polar o-phase (Pca21) ZrO₂ (101) film with 7 layers of metal ions and vacuum on both sides, polar axis along c, clean surfaces / HSE06 on r2SCAN+rVV10 geometries (remark: not checked against measurements; it may have no barrier to the lower form; only metastable) / vacuum level offset ΔE_vac (positive polar face minus negative polar face): -1.94 eV
a free-standing (011) film of 8 cation layers cut from polar orthorhombic (Pca21) Hf0.5Zr0.5O2, polar axis c, Hf and Zr in alternate planes, at -3% biaxial strain, with 1 × (OH⁻ added on the positive face and H⁺ added on the negative face) per 35 Å² cell / PBEsol on r2SCAN+rVV10 geometries (remark: not checked against measurements; it may have no barrier to the lower form; sensitive to the arrangement of H; only metastable) / vacuum level offset ΔE_vac (positive polar face minus negative polar face): 0.92 eV